Computed values

Q: What does HSE06 give for CsSiS3 [P-1] (remark: doubtful: the cell's symmetry or starting geometry may have kept it from a lower structure)?
A: The volume is 28.6 Å³ per atom.